Calculated properties

formula; space group; case; theory; result
stannite Cu2ZnGeS4; I-42m; +1.5% shear strain between [001] and [100]; SOGGA; median energy of the optical transitions 4.276 eV
4H-ZnS; P63mc; +0.5% biaxial strain in the (11-20) plane; G0W0+BSE; median energy of the optical transitions 6.165 eV
GaMgSiN3; No. 9; -; HSE06+BSE; median energy of the optical transitions 8.215 eV
ordered Sn0.5Ge0.5O; No. 7; -; MGGAC; median energy of the optical transitions 5.226 eV
4H-tin(IV) sulfide; -; [11-20] axis strained uniaxially by +2%; mTASK; median energy of the optical transitions 7.219 eV
cesium lead triiodide; No. 63; under biaxial strain of +1.6% in the (001) plane; PBEsol; "median energy of the optical transitions 4.515 eV; energy relative to the unstrained cell 1.393 meV/atom; mean in-plane stress, positive in tension 0.313 GPa"
ZnHgMg2S4; No. 8; under biaxial strain of +3% in the (010) plane; PBEsol; "median energy of the optical transitions 5.602 eV; energy relative to the unstrained cell 12.18 meV/atom; mean in-plane stress, positive in tension 3.024 GPa"
magnesium aluminum oxide spinel; No. 227; [111] axis strained uniaxially by +1.5%; r2SCAN; "median energy of the optical transitions 13.80 eV; energy relative to the unstrained cell 2.318 meV/atom; uniaxial stress, positive in tension 5.559 GPa"
hafnium germanate; No. 88; under biaxial strain of -1.2% in the (110) plane; PBEsol; "median energy of the optical transitions 9.343 eV; energy relative to the unstrained cell 3.537 meV/atom; mean in-plane stress, positive in tension -4.315 GPa"
AlInGe2O7; No. 12; -; PBEsol; median energy of the optical transitions 9.674 eV
strontia; No. 194; under biaxial strain of +2% in the (11-20) plane; HSE06+BSE; median energy of the optical transitions 7.622 eV
TiAu2K2Se4; No. 21; -; HSE06+BSE; median energy of the optical transitions 4.561 eV
Sb2S2Se; No. 71; -; mBJ; median energy of the optical transitions 2.091 eV
ZnPd3O6; No. 65; -; mBJ; median energy of the optical transitions 3.389 eV
CuC2N3; Cmcm; +3.6% shear strain between [001] and [100]; mTASK; median energy of the optical transitions 6.514 eV
Mg2ZnCdO4; P1; Cm order; r2SCAN; "median energy of the optical transitions 9.217 eV; energy relative to the C2/m order 3.841 meV/atom"